Computed values

Q: What does r2SCAN+U give for triclinic NiBiLaBaO6 (space group P1)?
A: The cell volume per atom is 14 Å3/atom.

Task: estimate the r2SCAN shifted to the HSE06 gap result for YN (space group P63/mmc).
Answer: theoretical absorption edge offset above Eg 0.30 eV, lowest photon energy with direct absorption coefficient α_dir ≥ 10 μm⁻¹ 3.00 eV, optical absorption coefficient for vertical transitions at a wavelength of 589 nm 3.8 per μm and maximum theoretical PV efficiency for a 0.5-micrometer-thick absorber (direct absorption only) 18.7 %

Q: What does r2SCAN shifted to the HSE06 gap give for monoclinic PaNiLiS3 (space group P2_1/m)?
A: The long-wavelength refractive index is 3.82, the ε_inf is 14.6, the index of refraction n for 589 nm light is 2.97, the Δn (long-wavelength limit) is 0.830, the refractive-index anisotropy at 589 nm is 0.513 and the lowest photon energy with direct absorption coefficient α_dir ≥ 1 μm⁻¹ is 0.77 eV.

Task: estimate the DFT (r2SCAN) result for orthorhombic Cu3Pt4Mg (space group Pmma).
Answer: ΔEf -0.3 eV atom⁻¹

Q: What does r2SCAN+rVV10 give for Ce4AsP3 (space group Pmmm)?
A: The cell volume per atom is 26 Å3/atom.

Task: estimate the DFT (r2SCAN) result for Mo4N3 (space group Imm2).
Answer: molybdenum 4d density of states at the Fermi energy per eV per molybdenum atom 0.59 and nitrogen 2p density of states at the Fermi energy per eV per nitrogen atom 0.13

Task: estimate the DFT (r2SCAN) result for tetragonal ZnNi2MnN (space group P4/mmm).
Answer: ⟨V_Bader⟩(Mn) 10.4 Å3, ⟨V_Bader⟩(Ni) 11.3 Å3, ⟨V_Bader⟩(Zn) 13.6 Å3 and ⟨V_Bader⟩(N) 8.2 Å3

Q: What does DFT (r2SCAN) give for tetragonal Ir4RhY2Ge3 (space group P-4m2)?
A: The number of 4s electrons per germanium atom in filled states is 1.4, the mean energy of the filled germanium 4s states measured from the Fermi level is -9.81 eV, the number of 4p electrons per germanium atom in filled states is 2.9 and the mean energy of the filled germanium 4p states measured from the Fermi level is -4.35 eV.